Computed values

wurtzite gallium nitride (space group #186), O incorporated on the N sublattice neighboring Ge incorporated on the Ga sublattice (O_N–Ge_Ga), q = 0, point group Cs by r2SCAN → ⟨d(O–Ga)⟩ over 3 Ga neighbors of the defect O 1.888 Å, net integrated spin magnetization 0 μ_B